| crystal | symmetry | case | method | longest distance from Cu to its first shell of neighbours [Å] | strain normal to the (010) plane [%] |
|---|---|---|---|---|---|
| Cu₆ZnBi | Pmm2 | +1% biaxial strain in the (010) plane | DFT-r2SCAN | 3.164 | -1.604 |